Formula, Space group, System, Method, Remark, Result
Mn0.233Zn0.767Ni, "Pm-3m, cubic", randomly mixed alloy, r2SCAN, "The cell didn't keep the structure that is given, since it was strained by 9%, so its values are those of a distorted form", formation energy per atom -0.24 eV per atom
bismuthinite (Bi2S3), Pnma, "O on S's site, site 4c at 0.21 0.25 0.31", r²SCAN+rVV10 with HSE06 band edges, further charges may be stable, (4+/0) CTL above the VBM 0.55 eV; (4+/0) CTL below the CBM 1.44 eV